crystal, functional, remark, adsorption energy from the free atom (negative if bound) [eV]
single molybdenum adatom on Al(111) whose surface layer is a quarter Ga, r²SCAN+rVV10, "this method missed its lab check on metal adatoms; the adatom is metastable, as it's lower once it enters or rearranges the surface; functionals disagree on its spin; the added element's arrangement is assumed", -2.654
a single Ag adatom on Rh(111), r²SCAN+rVV10, this method missed its lab check on metal adatoms; the slab's magnetism may be an artefact, -2.864
"isolated Na adatom on the clean, Ti-terminated TiN(111) surface", r²SCAN+rVV10, this method missed its lab check on metal adatoms; the slab's magnetism may be an artefact, -2.154
isolated Os adatom on Ru(0001), RPBE, the same calculation in r2SCAN+rVV10 missed its lab check on metal adatoms, -5.784
isolated V adatom on Mo(100), r²SCAN+rVV10, this method missed its lab check on metal adatoms; the slab's magnetism may be an artefact, -4.818
one Cu atom adsorbed on two epitaxial Cu monolayers constrained to the in-plane lattice of their W(110) substrate, GGA-PBEsol, "the same calculation in r2SCAN+rVV10 missed its lab check on metal adatoms; the adatom is partly embedded, or the surface buckles under it; the added element's arrangement is assumed", -3.870
one Co adatom on the Ta(110) surface biaxially compressed by 3%, GGA-PBEsol, the same calculation in r2SCAN+rVV10 missed its lab check on metal adatoms; functionals disagree on its spin, -5.562
adsorbed Ru monomer on Cu(111) with a quarter monolayer of Ru alloyed into the top layer, RPBE, "the same calculation in r2SCAN+rVV10 missed its lab check on metal adatoms; the adatom is metastable, as it's lower once it enters or rearranges the surface; functionals disagree on its spin; the slab's magnetism may be an artefact; the added element's arrangement is assumed", -3.793
isolated Al adatom on Nb(100), r²SCAN+rVV10, this method missed its lab check on metal adatoms, -4.537
single In adatom on clean Si(100)-p(2×2) with buckled dimers, r²SCAN+rVV10, this method missed its lab check on metal adatoms; may depend on the cell and k-mesh, -2.751
single Sn adatom on monolayer MoSe2, rev-vdW-DF2, the same calculation in r2SCAN+rVV10 missed its lab check on metal adatoms, -1.116
isolated Ga adatom on Pd(100), r²SCAN+rVV10, this method missed its lab check on metal adatoms; the slab's magnetism may be an artefact, -4.978
a single Ru adatom on Au(111) under 3% of biaxial tension, r²SCAN+rVV10, "this method missed its lab check on metal adatoms; the adatom is metastable, as it's lower once it enters or rearranges the surface", -3.506